Y at the Σ5 (310)[001] symmetric tilt grain boundary in bcc Mo, one solute atom per 0.78 nm² by r²SCAN (remark: not checked against measurements) => free-surface segregation energy from a substitutional site in bulk Mo (negative if bound) (solute at its most stable site on either fracture surface) -3.55 eV